With rev-vdW-DF2, we obtain for the band of the rock of CH3 bonded to Al and Si (mixed with the rock of CH3 bonded to Si; skeletal bend at Al bonded to four N; one mode per cell) at the reacting site after the step SiMe3(NMe2) → SiMe3* + NMe2* on bare AlN(10-10) (A_cell = 0.9 nm²) (remark: not checked against measurements; the product may have lower forms) an IR intensity per cell with the field normal to the surface of 0.0 km/mol.